Calculated properties

crystal	theory	density of states within about 0.2 eV of the Fermi level [states/eV per atom]
epsilon-TiO	r2SCAN+SOC	0.110